First-principles data

| Crystal | Space group | Functional | Remark | Result |
|---|---|---|---|---|
| Al2BiSbO8 | #71 | MACE-MPA-0 (machine-learned potential) | without LO-TO splitting | highest optical phonon frequency at Γ 710 cm-1 |
| ZrTaAg intermetallic | #129 | HSE | - | lowest zone-center optical phonon frequency (negative if imaginary) 82.56 cm-1 |